DFT results

DFT-PBEsol run on Pt4Fe3Si [I4/mmm, no. 139] finished: net spin moment = 1.2 μB/atom